Computed values

SrTiO3 (perovskite, 4 f.u. cell, 1 Ba in place of Sr), stress-free, space group Pmm2, pseudocubic axes a ≤ b ≤ c; LDA (remark: not checked against measurements; a lower form of the perovskite cell exists; its symmetry isn't settled; omits the quantum motion that keeps real SrTiO3 non-polar; includes local shifts around the defects); mean polar displacement Δ_Ti along a: 0.000 angstrom; average polar displacement of Ti along b: 0.042 angstrom; mean Ti polar displacement along the c axis: 0.042 angstrom
perovskite SrTiO3 with 1 La for Sr and 1 Al for Ti in 4 formula units, lowest arrangement found, (110) film clamped to the lattice of SrRuO3, space group P1, pseudocubic axes a ≤ b; PBEsol (remark: not checked against measurements; functionals disagree on how polar it is; for one orientation of the dopants; omits the quantum motion that keeps real SrTiO3 non-polar; includes local shifts around the defects); mean polar displacement Δ_Ti along a: 0.004 angstrom; average polar displacement of Ti along b: 0.035 angstrom; mean Ti polar displacement along the c axis: 0.005 angstrom
SrTiO3 (perovskite, 4 f.u. cell, 3 Ba in place of Sr), lowest arrangement found, (111) film at -2% biaxial strain, space group Pm, pseudocubic axes a ≤ b ≤ c; r2SCAN+rVV10 (remark: not checked against measurements; functionals disagree on how polar it is; for one orientation of the dopants; omits the quantum motion that keeps real SrTiO3 non-polar; includes local shifts around the defects); mean polar displacement Δ_Ti along a: 0.069 angstrom; average polar displacement of Ti along b: 0.072 angstrom; mean Ti polar displacement along the c axis: 0.072 angstrom
BaTiO3 perovskite, biaxially strained (001) film, ε = +1%, Amm2 structure, pseudocubic axes apc ≤ bpc; r2SCAN+rVV10 (remark: not checked against measurements); mean polar displacement Δ_Ti along a: 0.138 angstrom; average polar displacement of Ti along b: 0.138 angstrom; mean Ti polar displacement along the c axis: 0.000 angstrom